Crystal & Method & Remark & Result \\
\hline
Pn-3m Cu2O(111) on R3m Sb2TeSe2(0001) & r2SCAN+rVV10 with HSE06 band edges & this method missed its lab check & valence offset (film less substrate) 0.01 eV \\
I-42d ZnSiAs2(110) on F-43m SiGe(110) & r2SCAN+rVV10 with dielectric-dependent hybrid r2SCAN band edges & not checked against measurements & valence offset (film less substrate) -0.51 eV; conduction offset (film less substrate) 0.24 eV \\
Pnma Sr2Si(010)/P-3m1 BaMg2Bi2(0001) interface & r2SCAN+rVV10 with HSE06 band edges & this method missed its lab check & valence offset (film less substrate) -0.16 eV \\
P-4m2 AlInP2(001) [zincblende (100)]/I-42d ZnSnAs2(100) interface, coincidence cell 4 & r2SCAN+rVV10 with dielectric-dependent hybrid r2SCAN band edges & not checked against measurements & valence offset (film less substrate) -0.87 eV; conduction offset (film less substrate) 0.88 eV \\
I-42d ZnGeAs2(100) on P-4m2 Si3Ge(110) [diamond structure (100)], fit 3 & r2SCAN+rVV10 with HSE06 band edges & not checked against measurements & valence offset (film less substrate) 0.34 eV; conduction offset (film less substrate) 0.54 eV \\
I4/mmm Bi2O2Se(103)/Immm RbO(001) interface & r2SCAN+rVV10 with HSE06 band edges & this method missed its lab check & valence offset (film less substrate) -0.65 eV \\
I-42d CdGeAs2(101)/I-42d AgInS2(101) interface, coincidence cell 2 & r2SCAN+rVV10 with HSE06 band edges & this method missed its lab check & valence offset (film less substrate) 0.55 eV; conduction offset (film less substrate) -0.45 eV \\
R3m InSe(0001)/Pnma BaCu2S2(101) interface & r2SCAN+rVV10 with HSE06 band edges & - & valence offset (film less substrate) -0.91 eV; conduction offset (film less substrate) -1.82 eV \\